First-principles data

## LaYAlGaO₆ (R3)
SevenNet-0+D3(BJ) (machine-learned potential) results
volume: 11.1 Å³ per atom